| Crystal | Symmetry | Theory | Room-temperature resistivity [μΩ-cm] |
|---|---|---|---|
| CaYZn2 | Fm-3m | r2SCAN meta-GGA | 25.0 |